Au2In4Pd (space group R-3m) was studied in DFT-PBEsol, where its DOS within ~0.2 eV of E_F equals 0.373 states/eV per atom.